Calculated properties

1. LaV3O9 in C2221: DFT (r2SCAN) high-frequency dielectric constant ε∞ 3.67, ε_ionic 6.87, optical refractive index 1.92, birefringence 0.127, optical reflectivity at photon energies below Eg 0.099, electronic dipole polarizability 23.6 Å³ per formula unit
2. monoclinic In2Ta3Cl9 in #12: r2SCAN and r2SCAN+rVV10 high-frequency dielectric constant ε∞ 5.04, ε_ionic 5.65, optical refractive index 2.24, birefringence 0.041, optical reflectivity at photon energies below Eg 0.147, electronic dipole polarizability 47.4 Å³ per formula unit
3. rhombohedral TiVO3 in #161: r2SCAN+U and HSE06 high-frequency dielectric constant ε∞ 9.47, ε_ionic 21.7, optical refractive index 3.08, birefringence 0.063, optical reflectivity at photon energies below Eg 0.259, electronic dipole polarizability 9.17 Å³ per formula unit
4. monoclinic Ag2CO3: hybrid DFT (HSE06) high-frequency dielectric constant ε∞ 3.81, optical refractive index 1.95, birefringence 0.164, optical reflectivity at photon energies below Eg 0.104, electronic dipole polarizability 8.67 Å³ per formula unit
5. monoclinic TiSn9O20 in #12: DFT (r2SCAN) high-frequency dielectric constant ε∞ 4.32, ε_ionic 10.4, optical refractive index 2.08, birefringence 0.120, optical reflectivity at photon energies below Eg 0.123, electronic dipole polarizability 44.9 Å³ per formula unit
6. Ba2YbTaO6 in Fm-3m: hybrid DFT (HSE06) high-frequency dielectric constant ε∞ 4.11, optical refractive index 2.03, birefringence 0.000, optical reflectivity at photon energies below Eg 0.115, electronic dipole polarizability 18.0 Å³ per formula unit
7. cubic CsClO4: DFT (r2SCAN) high-frequency dielectric constant ε∞ 2.11, ε_ionic 2.53, optical refractive index 1.45, birefringence 0.000, optical reflectivity at photon energies below Eg 0.034, electronic dipole polarizability 7.93 Å³ per formula unit; vs observed: CsClO4 (Pnma): refractive index = 1.479 (at 589 nm)
8. orthorhombic RbNaMgP2O7 in #36: DFT (r2SCAN) (remark: has imaginary modes) high-frequency dielectric constant ε∞ 2.18, optical refractive index 1.48, birefringence 0.018, optical reflectivity at photon energies below Eg 0.037, electronic dipole polarizability 12.5 Å³ per formula unit, maximum polar LO phonon wavenumber 1246 cm^-1